SiH2I2(ads) → SiHI2(ads) + H(ads) on RhSi(011) (MnP structure, b < a < c), Si termination, Si precoverage 12.6 nm⁻², 1.58 nm² cell
functional: RPBE//rev-vdW-DF2
remark: the search may have missed a lower arrangement of the layer; it binds differently on the clean surface; the clean surface's value is doubtful
ΔΔE_TS (covered − clean, each vs. gas phase): 0.54 eV

surface step Al(C2H5)3(ads) → Al(C2H5)2(ads) + C2H5(ads) on Al/Sc-terminated Al3Sc(111) with a preadsorbed acac coverage of 2.5 nm⁻², 2.03 nm² cell, acac: acetylacetonate
functional: harmonic transition-state theory on optB88-vdW//rev-vdW-DF2
remark: the same calculation in rev-vdW-DF2 missed its lab check on clean surfaces' barriers; the layer rearranges into a higher form than its reference, and a lower one may exist; may be too fast, as any rise to the separated fragments isn't counted
log10(k_1/s⁻¹), forward step, T = 200 °C: 6.0
log10(k_1/s⁻¹), forward step, T = 300 °C: 7.2
log10(k_1/s⁻¹), forward step, T = 400 °C: 8.0

the gas-phase abstraction Ti(N(CH3)2)2Cl2 + H → Ti(N(CH3)2)2Cl + HCl
functional: transition-state theory with Eckart tunneling on r2SCAN-D4//ωB97X-D3(BJ)
remark: not checked against measurements; a lower saddle may exist
log10 k at 100 °C (high-pressure limit, k in cm³ molecule⁻¹ s⁻¹): -14.5
log10 k at 200 °C (high-pressure limit, k in cm³ molecule⁻¹ s⁻¹): -13.6
log10 k at 300 °C (high-pressure limit, k in cm³ molecule⁻¹ s⁻¹): -13.0
log10 k at 400 °C (high-pressure limit, k in cm³ molecule⁻¹ s⁻¹): -12.6

Ge(110) surface with each topmost Ge atom bonded to one H atom, etch step (*Ge)(*GeH)GeF2 + HF(g) + HF(g) → (*Ge)GeF3 + *GeH2 + HF(g) (HF breaking the Ge-Ge chain bond, with a second HF as the proton's relay; once the site has reacted with 1 HF), 1.36 nm² cell
functional: HSE06-D3(BJ)//r2SCAN+rVV10
remark: not checked against measurements; a better way to the gas may need less
desorption energy E_des of the volatile product: 0.38 eV